Within rev-vdW-DF2, the reaction AlH3Cl* + RhCl2* → AlH2Cl* + RhHCl2* on Al/Rh-terminated RhAl(110) (remark: this method missed its lab check; only an estimate, as no saddle converged; further bonds break past the saddle) is found to have an activation barrier from the separately adsorbed reactants of 0.71 eV.
A Cl atom (in AlCl3HHfO2; bonded to Hf; accepting 2 H bonds from O) of the adsorbed product of the step Al-O-H* + HfCl4 → Al-O-HfCl3* + HCl (earlier: AlMe3 monomer binds at O-H and loses Me as CH4, then H2O replaces the grafted group's Me with OH, releasing CH4 (twice)) on α-cristobalite SiO2(101) with 4.9 single silanols per nm² (coverage 0.61 per nm²) was studied in HSE06 ΔSCF on r2SCAN+rVV10 geometries (remark: its lab check passed, but had no case like this; the product may have lower forms), where its core-level Cl 2p3/2 binding energy (from the vacuum level of the adsorbate-free surface, calibrated to one measured line) equals 204.93 eV.
Within HSE, Ge on N's site in beta-Si3N4 (P63/m) (charge -2, spin 1/2, on the N site with 3 Si at a mean 1.74 Å, about Cs symmetry, nucleus: N with 3 Si at 1.71 to 1.74 Å, 4.5 Å from the atom with the most spin, mean of 2 alike) (remark: this charge is never the stable one) is found to have a principal ¹⁴N hyperfine value (smallest in size) of 5.15 MHz, a principal ¹⁴N hyperfine value (middle in size) of 5.25 MHz, a principal ¹⁴N hyperfine value (largest in size) of 6.12 MHz and a core-polarization part of the isotropic ¹⁴N hyperfine coupling of -0.11 MHz.
Within r²SCAN, Li substituting for Al (Li_Al) in 2H-aluminum nitride (charge q = 0, 2S = 2) (remark: rough, as its electronic state depends on the k-points) is found to have a distance from Li to N (the 2 nearest N) of 1.93 Å, a stretching force constant between Li and N (the 2 nearest N) of 3.1 eV/Å², a distance from Li to N (the 3rd nearest N) of 2.16 Å, a stretching force constant between Li and N (the 3rd nearest N) of 0.7 eV/Å², a distance from Li to N (the 4th nearest N) of 2.22 Å and a stretching force constant between Li and N (the 4th nearest N) of 0.2 eV/Å².
The etch step (*Ge)2(*GeCl)GeCl + H(g) → (*Ge)2GeHCl + *GeCl• (H• breaking the Ge-Ge dimer bond) on Ge(100)-(2×1):Cl with one Cl on each dimer atom (cell area 1.28 nm²) was studied in HSE06-D3(BJ)//r2SCAN+rVV10 (remark: not checked against measurements; the radical is already chemically bound), where its adsorption energy before reaction (negative if bound) equals -0.38 eV.
Within harmonic transition-state theory on r2SCAN+rVV10//rev-vdW-DF2, H2O* → OH* + H* on Mo(110) precovered with 6.2 Br/nm² (A = 1.12 nm²) (remark: the same calculation in rev-vdW-DF2 missed its lab check on clean surfaces' barriers; any barrier to entering the layer is left out) is found to have a log10 of the reaction probability per collision from the gas (300 °C, if the layer doesn't block it) of -0.6.
Within BEEF-vdW on rev-vdW-DF2 geometries, an ordered monolayer of the amine C18H39N (R-NH2 → RNH2*, R = octadecyl) on clean copper (100) surface (remark: this kind of calculation missed its lab check; at one density or more, not every molecule is bonded to the surface) is found to have a packing density with the lowest energy per molecule (out of 3.94, 4.51 and 5.26) of 4.51 molecules/nm².
a polar o-phase (Pca21) HfO2 (010) film with 4 layers of metal ions and vacuum on both sides (bare slab, polar direction along c) was studied in one-shot HSE06 on r2SCAN+rVV10 orbitals and geometries (remark: not checked against measurements; it may have no barrier to the lower form; only metastable; the k-mesh can miss a band edge), where its ionisation energy (mean of both faces) equals 8.19 eV, its electron affinity (mean of both faces) equals 2.70 eV and its calculated band gap (counting any surface states) equals 5.49 eV.
Cl atom transfer from adsorbed MoCl3 to the Si-terminated Mo3Si(110) surface, leaving MoCl2* was studied in harmonic transition-state theory on r2SCAN+rVV10//rev-vdW-DF2 (remark: the same calculation in rev-vdW-DF2 missed its lab check on barriers; no saddle was found on the path), where its log10 of the forward rate constant in s⁻¹ (200 °C) equals 11.0, its log10 of the forward rate constant in s⁻¹ (300 °C) equals 11.5, its log10 of the forward rate constant in s⁻¹ (400 °C) equals 11.9 and its log10 of the backward rate constant in s⁻¹ (300 °C, per site at unit coverages) equals 11.2.
Within ωB97M-V//r2SCAN+rVV10, the reaction H* + H* → H2(g) (recombinative desorption) at the two atoms of one dimer (Si-H and Si-H) on H-terminated Si(001)-(2×1) with one subsurface Ge atom directly below the reaction site (surface supercell of 2.36 nm²) (remark: not checked against measurements) is found to have a reaction energy (to the separated products) of 2.37 eV, a reaction energy (to the adsorbed products, before desorption) of 2.29 eV and a desorption energy of the gaseous product of 0.08 eV.
Within r²SCAN, the Ir-rich antiphase boundary on (1 0 0) with displacement vector 1/2[1 -1 1] in CsCl-type IrAl is found to have an excess volume per area (against the perfect crystal with as many atoms) of 0.30 Å, a shortest Al-Al distance of 2.99 Å, a shortest Al-Ir distance of 2.52 Å and a shortest Ir-Ir distance of 2.89 Å.
CH3N(CH3)CCH adsorbed on Al/Ni-terminated NiAl(110) was studied in r2SCAN+rVV10//rev-vdW-DF2 (remark: the same calculation in rev-vdW-DF2 missed its lab check on binding energies), where its harmonic free energy of adsorption at 10 Pa (200 °C) equals -1.34 eV, its harmonic free energy of adsorption at 10 Pa (300 °C) equals -1.06 eV and its harmonic free energy of adsorption at 10 Pa (400 °C) equals -0.78 eV.